Simulation summary

| Crystal | Symmetry | Case | Functional | Result |
|---|---|---|---|---|
| NiZrTi2 | #123 | - | PBEsol | resistivity times mean free path, ρλ (mean over directions) 11.11 10⁻¹⁶ Ω m²; resistivity times mean free path, ρλ (in the basal plane) 10.90 10⁻¹⁶ Ω m²; resistivity times mean free path, ρλ (along c) 11.55 10⁻¹⁶ Ω m²; Poisson's ratio (Hill average) 0.311; longitudinal speed of sound in a polycrystal 5.686 km/s; transverse speed of sound in a polycrystal 2.978 km/s |
| Sc2N | I41/amd | - | PBEsol | resistivity times mean free path, ρλ (mean over directions) 14.52 10⁻¹⁶ Ω m²; resistivity times mean free path, ρλ (in the basal plane) 15.39 10⁻¹⁶ Ω m²; resistivity times mean free path, ρλ (along c) 13.05 10⁻¹⁶ Ω m²; energy relative to the P63mc structure 22.95 meV/atom; Poisson's ratio (Hill average) 0.227; longitudinal speed of sound in a polycrystal 7.794 km/s |
| NiCu2In | P4/mmm | on the lattice of NiCu2Al | r2SCAN | resistivity times mean free path, ρλ (mean over directions) 7.221 10⁻¹⁶ Ω m²; resistivity times mean free path, ρλ (in the basal plane) 6.962 10⁻¹⁶ Ω m²; resistivity times mean free path, ρλ (along c) 7.803 10⁻¹⁶ Ω m² |
| GaTi2C | #166 | - | PBEsol | resistivity times mean free path, ρλ (mean over directions) 15.80 10⁻¹⁶ Ω m²; resistivity times mean free path, ρλ (in the basal plane) 12.17 10⁻¹⁶ Ω m²; resistivity times mean free path, ρλ (along c) 39.19 10⁻¹⁶ Ω m²; Poisson's ratio (Hill average) 0.224; longitudinal speed of sound in a polycrystal 7.139 km/s; transverse speed of sound in a polycrystal 4.260 km/s |
| Zr2NbPd | P4/mmm | - | PBEsol | resistivity times mean free path, ρλ (mean over directions) 10.79 10⁻¹⁶ Ω m²; resistivity times mean free path, ρλ (in the basal plane) 9.583 10⁻¹⁶ Ω m²; resistivity times mean free path, ρλ (along c) 14.40 10⁻¹⁶ Ω m²; Poisson's ratio (Hill average) 0.358; longitudinal speed of sound in a polycrystal 4.858 km/s; transverse speed of sound in a polycrystal 2.282 km/s |
| InZnCuBa | #160 | - | PBEsol | resistivity times mean free path, ρλ (mean over directions) 15.12 10⁻¹⁶ Ω m²; resistivity times mean free path, ρλ (in the basal plane) 13.42 10⁻¹⁶ Ω m²; resistivity times mean free path, ρλ (along c) 20.25 10⁻¹⁶ Ω m²; Poisson's ratio (Hill average) 0.312; longitudinal speed of sound in a polycrystal 3.347 km/s; transverse speed of sound in a polycrystal 1.750 km/s |
| TiPtNi2 | P4/mmm | - | SOGGA | resistivity times mean free path, ρλ (mean over directions) 36.04 10⁻¹⁶ Ω m²; resistivity times mean free path, ρλ (in the basal plane) 33.06 10⁻¹⁶ Ω m²; resistivity times mean free path, ρλ (along c) 43.98 10⁻¹⁶ Ω m²; Poisson's ratio (Hill average) 0.277; longitudinal speed of sound in a polycrystal 5.798 km/s; transverse speed of sound in a polycrystal 3.221 km/s |
| ZnCuNiLu | #160 | - | PBEsol | resistivity times mean free path, ρλ (mean over directions) 9.212 10⁻¹⁶ Ω m²; resistivity times mean free path, ρλ (in the basal plane) 7.547 10⁻¹⁶ Ω m²; resistivity times mean free path, ρλ (along c) 16.48 10⁻¹⁶ Ω m²; Poisson's ratio (Hill average) 0.314; longitudinal speed of sound in a polycrystal 3.935 km/s; transverse speed of sound in a polycrystal 2.048 km/s |
| SnZr2 | #139 | - | PBEsol | resistivity times mean free path, ρλ (mean over directions) 18.90 10⁻¹⁶ Ω m²; resistivity times mean free path, ρλ (in the basal plane) 25.48 10⁻¹⁶ Ω m²; resistivity times mean free path, ρλ (along c) 12.46 10⁻¹⁶ Ω m²; Poisson's ratio (Hill average) 0.315 |
| Al2ZnCa | #166 | - | PBEsol | resistivity times mean free path, ρλ (mean over directions) 14.61 10⁻¹⁶ Ω m²; resistivity times mean free path, ρλ (in the basal plane) 14.30 10⁻¹⁶ Ω m²; resistivity times mean free path, ρλ (along c) 15.29 10⁻¹⁶ Ω m²; Poisson's ratio (Hill average) 0.237; longitudinal speed of sound in a polycrystal 5.426 km/s; transverse speed of sound in a polycrystal 3.187 km/s |
| MgZrSi | #187 | - | PBEsol | resistivity times mean free path, ρλ (mean over directions) 15.81 10⁻¹⁶ Ω m²; resistivity times mean free path, ρλ (in the basal plane) 31.02 10⁻¹⁶ Ω m²; resistivity times mean free path, ρλ (along c) 7.984 10⁻¹⁶ Ω m²; Poisson's ratio (Hill average) 0.303; longitudinal speed of sound in a polycrystal 5.889 km/s; transverse speed of sound in a polycrystal 3.131 km/s |
| ZnPt2Ru | #119 | - | PBEsol | resistivity times mean free path, ρλ (mean over directions) 15.30 10⁻¹⁶ Ω m²; resistivity times mean free path, ρλ (in the basal plane) 13.56 10⁻¹⁶ Ω m²; resistivity times mean free path, ρλ (along c) 20.56 10⁻¹⁶ Ω m²; Poisson's ratio (Hill average) 0.330; longitudinal speed of sound in a polycrystal 4.843 km/s; transverse speed of sound in a polycrystal 2.437 km/s |